First-principles data

LAK on r²SCAN geometries run on amorphous oxide of In and Zn in the atomic ratio 1:2, Zn atom (neighbours O at 1.93, 1.96 and 2.00 Å; nearest metal Zn at 2.86 Å; 1.95 Å from the defect) at an O vacancy with one H 3.9 Å away (charge 0; as H on metal; the missing O was bonded to 1 In and 3 Zn; the metals nearest to the vacant site are In at 1.9 Å, Zn at 1.9 Å, In at 2.4 Å, In at 2.6 Å and Zn at 3.2 Å) (remark: not checked against measurements; a learned potential made the glass; it may ionize in a larger cell; the isotropic part lacks core polarization; this form is never the stable one in HSE06) finished: ⁶⁷Zn Fermi contact coupling constant = 215 MHz, principal ⁶⁷Zn HFCC (smallest in magnitude) = 206 MHz, principal value of A(⁶⁷Zn) with the second-largest magnitude = 208 MHz, largest-magnitude principal value of the ⁶⁷Zn hyperfine tensor = 232 MHz